Calculated properties

monoclinic Pb5SnSeS5 (Pm, #6)
functional: HSE06
formation energy: -0.5 eV per atom

orthorhombic CoNiSi4 (Pmmn, #59), Co-site Al, on 1 of 4 sublattice sites
functional: PBEsol
substitution energy: 4.0 eV

tetragonal InBi(1 0 0) surface (P4/nmm, #129), film thickness 7.3 Å
functional: PBEsol
remark: doubtful
work function: 4.1 eV

monoclinic HfZrTiTe6 (Cm, #8)
functional: r2SCAN+D3(BJ)
volume: 29 Å³ per atom

tetragonal MgTiIrPt(1 0 0) surface (I-4m2, #119), film thickness 8.3 Å
functional: rMS-RPBEl
remark: doubtful: it includes the strain energy of another functional's geometry
surface energy: 2.0 J/m²

triclinic Ti3W5O16 (P1, #1)
functional: r2SCAN
formation energy: -2.4 eV per atom

rhombohedral La4AsTe3(10-10) surface (R-3m, #166), film thickness 5.1 Å
functional: rev-vdW-DF2
work function: 3.3 eV

tetragonal AgAlTe2 (I-42d, #122), Al-site Rh, on 1 of 8 sublattice sites
functional: HSE06
calculated widest gap near the Fermi level: 0.456 eV
net spin moment of the cell: 2 μB
largest spin moment on one atom: 0.935 μB
lab value: undoped AgAlTe2 (chalcopyrite, I-42d): band gap 2.27 eV (300 K)

rhombohedral ordered GaSe0.5S0.5 (R3m, #160), neutral antisite Se on the Ga sublattice (next to 1 Ga and 3 Se), supercell size: 28 atoms, reference: pure elements
functional: r2SCAN
remark: doubtful: it includes the strain energy of another functional's geometry
formation energy: 3.3 eV

orthorhombic perovskite LaGaO3, La-site Pr, on 1 of 8 sublattice sites
functional: MACE-MPA-0+D3(BJ) (machine-learned potential)
substitution energy: 0.3 eV

tetragonal Hf2VGe2 (P4/mbm, #127)
functional: PET-OMat-S (machine-learned potential)
volume: 17 Å³ per atom

Ba2Au6AgZn (C2/m), (010) surface, 6.9 Å film
functional: r2SCAN
work function: 3.8 eV

AgCdInS3 (Cm)
functional: PET-OMat-S (machine-learned potential)
remark: without LO-TO splitting
highest zone-center phonon: 315 cm⁻¹

K2ThF6 (P-62m), neutral F vacancy (10-fold site), 27-atom cell
functional: HSE06
calculated widest gap near the Fermi level: 6.493 eV
calculated gap between filled and empty levels: 1.784 eV
net spin moment of the cell: 1 μB
largest spin moment on one atom: 0.095 μB

tetragonal TaNb2Mo3(1 1 0) surface (P4/mmm, #123), film thickness 6.8 Å
functional: PBEsol
density of states within about 0.2 eV of the Fermi level: 1.116 states/eV per atom

hexagonal ordered W0.75Mo0.25C (P-6m2, #187), neutral C monovacancy (next to 3 Mo and 3 W), supercell size: 32 atoms, reference: pure elements
functional: LDA
remark: doubtful: it includes the strain energy of another functional's geometry
formation energy: 2.8 eV